Calculated properties

filled β-Mn-type Mo3NPd2, structure optimized with r2SCAN
functional: LAK + Boltzmann transport with a constant relaxation time
remark: the same calculation in r2SCAN missed its lab check on Hall coefficients for a constant mean free path; the mean Hall coefficient's sign depends on the scattering that is assumed
weak-field ordinary Hall coefficient at 295 K: -1.86 ×10⁻¹⁰ m³/C

α-HfSb2, r²SCAN geometry, c < a < b setting
functional: PBEsol + Boltzmann transport with a constant mean free path
remark: the same calculation in r2SCAN missed its lab check; the mean Hall coefficient's sign depends on the scattering that is assumed; so anisotropic that a polycrystal's value can lie far from the mean
low-field ordinary Hall constant at 295 K for a field applied along the a direction (positive if hole-like): 39.8 ×10⁻¹⁰ m³/C
ordinary RH (B ∥ b, B → 0, 295 K): 22.9 ×10⁻¹⁰ m³/C
low-field ordinary Hall coefficient RH at 295 K for B ∥ c: -19.1 ×10⁻¹⁰ m³/C
ordinary Hall effect (OHE) coefficient averaged over orientations at 295 K (weak field, negative for electrons): 14.5 ×10⁻¹⁰ m³/C

InZr3 (Pm-3m, cubic), structure optimized with r2SCAN
functional: r2SCAN + Boltzmann transport with a constant relaxation time
remark: this method missed its lab check on Hall coefficients for a constant mean free path
weak-field ordinary Hall coefficient at 295 K: 2.87 ×10⁻¹⁰ m³/C

Ti2P (P-62m), r2SCAN structure
functional: LAK + Boltzmann transport with a constant relaxation time
remark: the same calculation in r2SCAN missed its lab check on Hall coefficients for a constant mean free path
low-field ordinary Hall constant at 295 K for a field applied along the a direction (positive if hole-like): -0.305 ×10⁻¹⁰ m³/C
low-field ordinary Hall coefficient RH at 295 K for B ∥ c: -2.20 ×10⁻¹⁰ m³/C
ordinary Hall effect (OHE) coefficient averaged over orientations at 295 K (weak field, negative for electrons): -0.936 ×10⁻¹⁰ m³/C

CsCl-type CaPd (Pm-3m, cubic), structure optimized with r2SCAN
functional: HSE06 + Boltzmann transport with a constant mean free path
remark: the same calculation in r2SCAN missed its lab check
weak-field ordinary Hall coefficient at 295 K: -1.31 ×10⁻¹⁰ m³/C

LaRh2Si2 (I4/mmm, tetragonal), structure optimized with r2SCAN
functional: PBEsol + Boltzmann transport with a constant relaxation time
remark: the same calculation in r2SCAN missed its lab check on Hall coefficients for a constant mean free path; a component's sign depends on the scattering that is assumed
low-field ordinary Hall constant at 295 K for a field applied along the a direction (positive if hole-like): 5.03 ×10⁻¹⁰ m³/C
low-field ordinary Hall coefficient RH at 295 K for B ∥ c: 1.87 ×10⁻¹⁰ m³/C
ordinary Hall effect (OHE) coefficient averaged over orientations at 295 K (weak field, negative for electrons): 3.98 ×10⁻¹⁰ m³/C

Li7Sn2 (Cmmm), r2SCAN structure, axes c < a < b
functional: r2SCAN + spin-orbit coupling + Boltzmann transport with a constant relaxation time
remark: the same calculation in r2SCAN missed its lab check on Hall coefficients for a constant mean free path; a component's sign depends on the scattering that is assumed; so anisotropic that a polycrystal's value can lie far from the mean
low-field ordinary Hall constant at 295 K for a field applied along the a direction (positive if hole-like): -4.83 ×10⁻¹⁰ m³/C
ordinary RH (B ∥ b, B → 0, 295 K): 0.086 ×10⁻¹⁰ m³/C
low-field ordinary Hall coefficient RH at 295 K for B ∥ c: -18.9 ×10⁻¹⁰ m³/C
ordinary Hall effect (OHE) coefficient averaged over orientations at 295 K (weak field, negative for electrons): -7.89 ×10⁻¹⁰ m³/C

orthorhombic GePd, after r2SCAN structural relaxation, unit cell with b < a < c
functional: HSE06 + Boltzmann transport with a constant mean free path
remark: the same calculation in r2SCAN missed its lab check; a component's sign depends on the scattering that is assumed
low-field ordinary Hall constant at 295 K for a field applied along the a direction (positive if hole-like): -0.552 ×10⁻¹⁰ m³/C
ordinary RH (B ∥ b, B → 0, 295 K): -3.14 ×10⁻¹⁰ m³/C
low-field ordinary Hall coefficient RH at 295 K for B ∥ c: -0.117 ×10⁻¹⁰ m³/C
ordinary Hall effect (OHE) coefficient averaged over orientations at 295 K (weak field, negative for electrons): -1.27 ×10⁻¹⁰ m³/C